Computed values

Crystal  Symmetry  System  experimental value  Method  Calculated E_g [eV]
Ga2SnTe  I-42d  (110) surface, 13.1 Å film  -  HISS+SOC  0.97
S2Zr  R-3m  two-dimensional crystal, 1-layer-thick film  bulk S2Zr (P-3m1): band gap = 1.82 eV  r²SCAN+D3(BJ)-ATM  1.55